First-principles data

Formula & System & Method & Remark & Energy to desorb the etch product [eV] \\
\hline
surface-fluorinated monoclinic ZrO$_{2}$(-111) (F coverage: 18.0 atoms/nm²) & reaction Zr(THF)* + 4 F* → Zr vacancy + ZrF4(THF)(g) at a top Zr atom (originally bonded to already come out onto the surface, 6.4 Å from its site, and has 6 F), rebuilt surface geometry, in-plane cell area 1.33 nm² & ωB97M-V//r2SCAN+rVV10 & not checked against measurements; includes a rearrangement of the surface; the surface has many rebuilt forms, and lower ones may exist; the surface is metastable, as it has a lower form & 3.18 \\
β-PbF2(111) & reaction Pb(OCH3)* + F* → Pb vacancy + PbF(OCH3)(g) at a top Pb atom (originally bonded to 7 F), 1.35 nm² cell & rev-vdW-DF2//r2SCAN+rVV10 & not checked against measurements; the vacancy's form may be peculiar to r2SCAN+rVV10 & 2.62 \\
LaF$_{3}$(0001) surface & reaction La(py)2* + 3 F* → La vacancy + LaF3(py)2(g) (py = pyridine) at a top La atom (originally bonded to 9 F), 1.33 nm^2 surface supercell & rev-vdW-DF2//r2SCAN+rVV10 & not checked against measurements; a state may be metastable & 4.23 \\
β-ZrF$_{4}$ (100) surface & reaction Zr(Me2amd)* + 3 F* → Zr vacancy + ZrF3(Me2amd)(g) (Me2amd = N,N'-dimethylacetamidinate) at a top Zr atom (originally bonded to 6 F), 1.54 nm^2 surface supercell & rev-vdW-DF2//r2SCAN+rVV10 & not checked against measurements & 3.08 \\
HfF$_{4}$(100) surface & reaction HfH4* → Hf vacancy + HfH4(g) at a top Hf atom (originally bonded to 6 F), 1.52 nm^2 surface supercell & RPBE//r2SCAN+rVV10 & not checked against measurements & 2.26 \\
F-terminated α-Al$_{2}$O$_{3}$(0001) (15.3 F/nm²) & reaction Al(CH3)3* → Al vacancy + Al(CH3)3(g) at a top Al atom (originally bonded to 3 O and 3 F), 1.37 nm^2 surface supercell & rev-vdW-DF2//r2SCAN+rVV10 & not checked against measurements & 0.52 \\
CoCl$_{2}$(10-14) surface & reaction Co(THF)2* + 2 Cl* → Co vacancy + CoCl2(THF)2(g) at a top Co atom (originally bonded to 5 Cl), 1.49 nm^2 surface supercell & rev-vdW-DF2//r2SCAN+rVV10 & not checked against measurements & 1.57 \\
α-AlF3(11-20) & reaction Al(CH3)* + 2 F* → Al vacancy + AlF2(CH3)(g) at a top Al atom (originally bonded to 5 F), 1.39 nm² cell & RPBE//r2SCAN+rVV10 & not checked against measurements & 2.02 \\